Calculated properties

AM05 run on UCuSn [P63/mmc] finished: net moment = 0.80 μB/atom
PBEsol run on ScV2B6 [P6/mmm] finished: bulk modulus = 261 GPa